Calculated properties

According to r²SCAN+rVV10, Ba2Ru2HgAs2 (Amm2) has an E_f of -0.7 eV atom⁻¹.
According to r²SCAN+rVV10, Na4OI2 (I4/mmm, no. 139) has an E_f of -1.5 eV atom⁻¹.
At the r²SCAN level, CaY2CF4 (R3m, no. 160) shows an E_f of -3.0 eV atom⁻¹.
At the r²SCAN+rVV10 level, CuGa5Se8 (P-42m, no. 111) shows an E_f of -0.7 eV atom⁻¹.
At the r²SCAN level, ordered Rb0.5Li0.5ScO2 (R-3m, no. 166) shows an E_f of -3.1 eV atom⁻¹.
According to r²SCAN, BaCaSiS4 (Pnma, no. 62) has an E_f of -1.8 eV atom⁻¹.
At the r²SCAN level, Ir2BeAl (Fm-3m) shows an E_f of -0.8 eV atom⁻¹.
At the rev-vdW-DF2 level, TlAl4P3S2 (P-4m2, no. 115) shows an E_f of -0.8 eV atom⁻¹.
According to HSE06+D3, HgBrCl (Pmmn, no. 59) has an E_f of -0.6 eV atom⁻¹.
At the r²SCAN level, BaBiO2I (Cmcm, no. 63) shows an E_f of -2.0 eV atom⁻¹.
According to r²SCAN, KLiO (Cmce, no. 64) has an E_f of -1.4 eV atom⁻¹.
According to r²SCAN+U, KY2MnO5 (Immm) has an E_f of -3.0 eV atom⁻¹.
At the r²SCAN level, CsIrGe (I4/mmm, no. 139) shows an E_f of -0.3 eV atom⁻¹.
At the r²SCAN level, NaAlF4 (Cmcm) shows an E_f of -3.6 eV atom⁻¹.
At the r²SCAN level, NaAs2F7 (C2, no. 5) shows an E_f of -2.4 eV atom⁻¹.
At the r²SCAN+rVV10 level, CuGa5Te8 (P-42m, no. 111) shows an E_f of -0.4 eV atom⁻¹.